With r2SCAN+U, we obtain for triclinic Co3Mg2O8 (No. 2) a band-gap shift per unit pressure of -2.3 meV/GPa, a calculated slope of Eg versus the natural logarithm of volume of 0.39 eV, a calculated derivative of the smallest direct gap with respect to ln V of 0.93 eV, a d(log moment)/d(log volume) of 0.73 and a bulk modulus B of 168 GPa.
With r2SCAN+rVV10, we obtain for orthorhombic InCuTeS (No. 24) a band-gap shift per unit pressure of 38.4 meV/GPa, a calculated slope of Eg versus the natural logarithm of volume of -2.39 eV, a calculated derivative of the smallest direct gap with respect to ln V of -2.39 eV and a bulk modulus B of 62.2 GPa.
With r2SCAN+U, we obtain for ferrous metasilicate orthopyroxene a band-gap shift per unit pressure of -6.6 meV/GPa, a calculated slope of Eg versus the natural logarithm of volume of 0.60 eV, a calculated derivative of the smallest direct gap with respect to ln V of 0.60 eV, a d(log moment)/d(log volume) of 0.02 and a bulk modulus B of 90.9 GPa. In the lab, it shows a bulk modulus of 101 GPa (ferrosilite (orthorhombic pyroxene), single crystal, 298 K, adiabatic).
Calculations on monoclinic thorium titanate (No. 15) with r2SCAN yield a band-gap shift per unit pressure of 9.4 meV/GPa, a calculated slope of Eg versus the natural logarithm of volume of -1.58 eV, a calculated derivative of the smallest direct gap with respect to ln V of -1.10 eV and a bulk modulus B of 168 GPa.
Calculations on orthorhombic CuLuSrSe3 (No. 63) with r2SCAN yield a band-gap shift per unit pressure of -24.2 meV/GPa, a calculated slope of Eg versus the natural logarithm of volume of 1.30 eV, a calculated derivative of the smallest direct gap with respect to ln V of 0.21 eV and a bulk modulus B of 53.7 GPa.
With r2SCAN+rVV10, we obtain for monoclinic C8H8Br2N2O3 (No. 9) a band-gap shift per unit pressure of -111 meV/GPa, a calculated slope of Eg versus the natural logarithm of volume of 1.56 eV, a calculated derivative of the smallest direct gap with respect to ln V of 1.43 eV and a bulk modulus B of 14.1 GPa.
With r2SCAN+rVV10, we obtain for monoclinic CuTe2I (No. 14) a band-gap shift per unit pressure of -31.1 meV/GPa, a calculated slope of Eg versus the natural logarithm of volume of 0.56 eV, a calculated derivative of the smallest direct gap with respect to ln V of 0.01 eV and a bulk modulus B of 17.9 GPa.
With r2SCAN, we obtain for tetragonal NiFeZr2Sb2 (No. 122) a band-gap shift per unit pressure of 2.9 meV/GPa, a calculated slope of Eg versus the natural logarithm of volume of -0.41 eV, a calculated derivative of the smallest direct gap with respect to ln V of -0.91 eV and a bulk modulus B of 141 GPa.
With r2SCAN, we obtain for Nb4Pt5Sn5 (I-4) a band-gap shift per unit pressure of 3.6 meV/GPa, a calculated slope of Eg versus the natural logarithm of volume of -0.54 eV, a calculated derivative of the smallest direct gap with respect to ln V of -0.76 eV and a bulk modulus B of 150 GPa.
With r2SCAN, we obtain for Mg4Sb2O (I4/mmm) a band-gap shift per unit pressure of 31.6 meV/GPa, a calculated slope of Eg versus the natural logarithm of volume of -2.16 eV, a calculated derivative of the smallest direct gap with respect to ln V of -1.87 eV and a bulk modulus B of 68.4 GPa.
With r2SCAN+rVV10, we obtain for cubic AuBa2As (No. 225) a band-gap shift per unit pressure of -6.1 meV/GPa, a calculated slope of Eg versus the natural logarithm of volume of 0.26 eV, a calculated derivative of the smallest direct gap with respect to ln V of 0.48 eV and a bulk modulus B of 41.8 GPa.
With r2SCAN+rVV10, we obtain for SrCaAuAs (F-43m) a band-gap shift per unit pressure of -20.9 meV/GPa, a calculated slope of Eg versus the natural logarithm of volume of 1.11 eV, a calculated derivative of the smallest direct gap with respect to ln V of -1.26 eV and a bulk modulus B of 53.3 GPa.